{"compound": "P63mc 4H-SiC with 2.78% Cd occupancy of the Si sublattice (1.3×10²¹ cm⁻³)", "system": "neutral impurity under periodic boundary conditions, hexagonal-layer site surrounded by 4 C, site-symmetry group 3m, cell held at the undoped r2SCAN lattice, without spin-orbit coupling", "method": "HSE06 on r2SCAN geometries", "remark": "not checked against measurements; another form is close in energy, and other methods may prefer it; one dopant per cell can't show mixed charge states", "number of free carriers per dopant in the host's bands": 0.00}
{"compound": "4H-SiC (P63mc) with Pb on 1.56% of the Si sites (7.6×10²⁰ cm⁻³)", "system": "periodic array of neutral dopants, site beside 4 C (hexagonal), at the undoped r2SCAN lattice, site symmetry 3m, no spin-orbit coupling", "method": "TASK on r2SCAN geometries", "remark": "not checked against measurements; another form is close in energy, and other methods may prefer it", "number of free carriers per dopant in the host's bands": 0.00}
{"compound": "F-43m InP containing 3.1×10²⁰ cm⁻³ of Sb_P defects (1.56% of P sites)", "system": "non-SOC calculation, ordered array of charge-neutral dopants, undoped r2SCAN+rVV10 cell parameters", "method": "TASK on r2SCAN geometries", "remark": "not checked against measurements", "number of free carriers per dopant in the host's bands": 0.00}
{"compound": "SnO2:Te (P42/mnm, 4.17% of the Sn sublattice, [Te] = 1.1×10²¹ cm⁻³)", "system": "regularly spaced neutral dopants, constrained to the pristine r2SCAN cell, no SO coupling", "method": "DFT (r2SCAN)", "remark": "not checked against measurements; one dopant per cell can't show mixed charge states", "number of free carriers per dopant in the host's bands": 0.00}